We ran PBEsol+D3(BJ) on a neutral As vacancy (site 4 of 5) in In8P3As5 (P3m1) (48-atom cell, from the pure elements) (remark: doubtful: it includes the strain energy of another functional's geometry) and found that its formation energy is 2.52 eV.